First-principles data

* Al1 C2 Hf4 Zn1 in P$\bar{6}$m2, #187: r2SCAN B/G ratio 1.49
* Ge4 Pt4 Sc3 in Immm, #71: r2SCAN main component V$_{zz}$ of the EFG tensor at Pt -12.4 ×10²¹ V/m², electric field gradient asymmetry η at the platinum nucleus 0.03
* YIr$_2$(111) (Fd$\bar{3}$m) on a Ge$_2$As$_2$Te$_5$(0001) (P$\bar{3}$m1) substrate: r2SCAN+rVV10 dipole potential step across the interface -0.35 eV
* Ir1 Ti5 Zn4 in P4/mmm, #123, 193Ir Mössbauer parameters: r2SCAN ΔE$_Q$(Ir) -2.59 mm/s, main component V$_{zz}$ of the EFG tensor at Ir -16.8 ×10²¹ V/m², electric field gradient asymmetry η at the iridium nucleus 0.00
* La1 Pd1 Pt1 Sr1 in Amm2, #38: r2SCAN main component V$_{zz}$ of the EFG tensor at Pt 18.2 ×10²¹ V/m², electric field gradient asymmetry η at the platinum nucleus 0.81
* Au3 Ga7 Yb1 in R$\bar{3}$c, #167: r2SCAN main component V$_{zz}$ of the EFG tensor at Au -7.82 ×10²¹ V/m², electric field gradient asymmetry η at the gold nucleus 0.19, Au NQCC (absolute value) 103 MHz, Au NQR frequency ν$_{NQR}$ (highest line) 52.0 MHz
* Au1 Cs2 F1 in Pnma, #62: r2SCAN+rVV10 main component V$_{zz}$ of the EFG tensor at Au -2.65 ×10²¹ V/m², electric field gradient asymmetry η at the gold nucleus 0.49, Au NQCC (absolute value) 35.0 MHz, Au NQR frequency ν$_{NQR}$ (highest line) 18.2 MHz
* AgAuO2 in P21/c, Gd on Ag's site, in equilibrium with the phases into which the crystal would decompose: r2SCAN with HSE06 band edges (remark: further charges may be stable) formation energy E$_f$ of the defect with charge +2 for a Fermi level at the top of the valence band 0.93 eV
* Ca3 In1 Pt2 in Immm, #71: r2SCAN main component V$_{zz}$ of the EFG tensor at Pt -14.6 ×10²¹ V/m², electric field gradient asymmetry η at the platinum nucleus 0.83
* Ba2 Ca1 Zn2 in P4/mbm, #127: r2SCAN ρλ along the worst axis 34.3 ×10⁻¹⁶ Ω m²
* TiMnIr6 in P4/mmm: r2SCAN+SOC magneto-crystalline anisotropy energy density K$_{MCA}$ -8.56 MJ/m³, magnetocrystalline anisotropy (MCA) -6.0 meV per magnetic atom
* Ti2Fe2CoPtAl2 in P-4m2: r2SCAN+SOC μ$_{orb}$ of Co (spins ∥ [110]) 0.036 μ_B, μ$_{orb}$ of Pt (spins ∥ [110]) 0.011 μ_B, Co orbital moment for magnetization along the c axis 0.034 μ_B, Pt orbital moment for magnetization along the c axis 0.011 μ_B
* MgCoSi2O6 in C2/c: HSE06 calculated E$_g$^dir 4.62 eV
* Zr(0001)/HfC(110) stack: r2SCAN+rVV10 ideal work of separation (W$_{sep}$) 4.77 J/m^2, min(W$_{sep}$, 2γ_metal) 3.90 J/m^2, wetting angle 0 degrees
* Fe4 Pd2 Rh3 in C2/m, #12: r2SCAN+SOC magneto-crystalline anisotropy energy density K$_{MCA}$ 0.11 MJ/m³, magnetocrystalline anisotropy (MCA) 0.020 meV per magnetic atom, anisotropy field B$_a$ 0.17 T, magnetic hardness parameter 0.24, theoretical (BH)_max 188 kJ/m³
* C1 Fe1 Ni1 Sc2 in P4/mmm, #123: r2SCAN+SOC Fe orbital moment for magnetization along the c axis 0.036 μ_B, orbital moment μ$_L$ of Fe for spins parallel to the a axis 0.021 μ_B
* sulvanite-type Cu$_3$VTe$_4$, holes in the valence band: HSE06+SOC (PF/τ)_max (600 K, abs(S) ≥ 100 μV/K) 20 ×10¹⁰ W/(m K² s)
* Ta8Nb2Au in C2/m: r2SCAN Au NQCC (absolute value) 320 MHz, Au NQR frequency ν$_{NQR}$ (highest line) 161 MHz
* Be1 Ca1 O5 Os1 in C2/c, #15: r2SCAN main component V$_{zz}$ of the EFG tensor at Os 10.7 ×10²¹ V/m², electric field gradient asymmetry η at the osmium nucleus 0.85, Os NQCC (absolute value) 222 MHz, Os NQR frequency ν$_{NQR}$ (highest line) 124 MHz
* Ba8 I4 Pt1 S3 in R$\bar{3}$m, #166: r2SCAN+rVV10 bandgap calculated with spin–orbit coupling (SOC) 0.00 eV
* Al4 Au1 Ir1 Sr2 in Amm2, #38: r2SCAN Au NQCC (absolute value) 209 MHz, Au NQR frequency ν$_{NQR}$ (highest line) 109 MHz
* LiReO2F4 in P-421m: r2SCAN powder d$_{eff}$ 0.02 pm/V, d$_{max}$ for E(2ω) ∥ E(ω) 0.03 pm/V
* Au1 Bi1 Te1 in P3m1, #156, 197Au Mössbauer parameters: r2SCAN+rVV10 ΔE$_Q$(Au) 0.08 mm/s, main component V$_{zz}$ of the EFG tensor at Au 0.75 ×10²¹ V/m², electric field gradient asymmetry η at the gold nucleus 0.00
* SrMnOS in Cmc21: r2SCAN+SOC magneto-crystalline anisotropy energy density K$_{MCA}$ 0.0019 MJ/m³, magnetocrystalline anisotropy (MCA) 0.0009 meV per magnetic atom
* Mn1 Rb2 S2 in Ibam, #72: r2SCAN+SOC magneto-crystalline anisotropy energy density K$_{MCA}$ 0.0001 MJ/m³, magnetocrystalline anisotropy (MCA) 0.0001 meV per magnetic atom
* sulvanite Cu$_3$VS$_4$, electron carriers: HSE06+SOC Seebeck coefficient (1e+18 cm⁻³ doping, 600 K) -766 uV/K, Seebeck coefficient (1e+19 cm⁻³ doping, 600 K) -568 uV/K, Seebeck coefficient (1e+20 cm⁻³ doping, 600 K) -371 uV/K, Seebeck coefficient (1e+21 cm⁻³ doping, 600 K) -183 uV/K
* Au1 Cu2 F8 in P$\bar{1}$, #2: r2SCAN+U+rVV10 absolute local spin moment on Cu including SOC 1.00 μ_B, total spin magnetic moment with spin-orbit coupling 2.98 μB per formula unit
* KAuZrTe2Se in P21/m: r2SCAN+rVV10 Au NQCC (absolute value) 58.0 MHz, Au NQR frequency ν$_{NQR}$ (highest line) 29.0 MHz
* BaTe in P63/mmc, Sr on Ba's site, in the growth that favours it most: r2SCAN+rVV10 with HSE06 band edges formation energy with the Fermi level at midgap 0.24 eV
* orthorhombic perovskite BaTiO$_3$, interstitial Ti, optimal growth conditions for forming the defect: r2SCAN with HSE06 band edges (remark: further charges may be stable; By its imaginary polar vibration the perfect crystal would distort at 0 K, and these numbers are for the undistorted form) formation energy E$_f$ of the defect with charge +2 for a Fermi level at the top of the valence band -2.36 eV
* Ag1 B1 Pd2 Pt1 in P4/mmm, #123: r2SCAN main component V$_{zz}$ of the EFG tensor at Pd 1.55 ×10²¹ V/m², electric field gradient asymmetry η at the palladium nucleus 0.20, Pd NQCC (absolute value) 24.7 MHz, Pd NQR frequency ν$_{NQR}$ (highest line) 7.37 MHz, main component V$_{zz}$ of the EFG tensor at Pt -14.2 ×10²¹ V/m², electric field gradient asymmetry η at the platinum nucleus 0.00
* Ba2 La1 O6 Ru1 in C2/m, #12: r2SCAN+SOC magneto-crystalline anisotropy energy density K$_{MCA}$ 0.0082 MJ/m³, magnetocrystalline anisotropy (MCA) 0.0080 meV per magnetic atom